D023 Al3Hf | r2SCAN | density of states within about 0.2 eV of the Fermi level: 0.272 states/eV per atom
CsCl-type AuLi | r2SCAN+D3(BJ) | density of states within about 0.2 eV of the Fermi level: 0.233 states/eV per atom | mean Fermi velocity: 11.56 10⁵ m/s | elastic constant C11: 66.11 GPa | elastic constant C12: 69.82 GPa | elastic constant C44: 46.31 GPa
Co2PdSi6 [P-3m1, no. 164] | PBEsol | density of states within about 0.2 eV of the Fermi level: 0.255 states/eV per atom
InAuTeSe [R3m, no. 160], on the lattice of AuBiTeSe | revPBE | density of states within about 0.2 eV of the Fermi level: 0.702 states/eV per atom | mean Fermi velocity: 5.222 10⁵ m/s